{"compound": "ordered Ga0.75Al0.25P", "space_group": "P-43m", "system": "substitutional Ta on the Al site (Ta_Al), ordered alloy", "method": "DD-RSH-CAM", "nearest-neighbour Ta–P distance, charge state +2 [Å]": 2.40, "displacement of Ta from the lattice site in charge state +2 [Å]": 0.02, "nearest-neighbour Ta–P distance, charge state 0 [Å]": 2.43, "displacement of Ta from the lattice site in charge state 0 [Å]": 0.01, "nearest-neighbour Ta–P distance, charge state -1 [Å]": 2.43, "displacement of Ta from the lattice site in charge state -1 [Å]": 0.10}